Formula  Space group  System  Theory  Surface energy [J/m²]
MnPd15Sn4  P4/mmm  (0 0 1) face  DFT-r2SCAN  1.5
Sc8As4Se3  C2/m  (001) surface  DFT-r2SCAN  0.7
MnFe2Co3  P4/mmm  (0 0 1) face  DFT-r2SCAN  2.4
ScInS3  I41/amd  (1 1 2) face  DFT-r2SCAN  0.5
Sr2NbO4  I4/mmm  (001) surface  DFT-r2SCAN  0.9
Mn2Ge  P63/mmc  (11-20) face  DFT-r2SCAN  1.1
CaCu5-type YNi5  -  (11-21) face  DFT-r2SCAN  2.1
ordered Na0.75Li0.25S  P-6m2  (11-20) face  r2SCAN+rVV10  0.5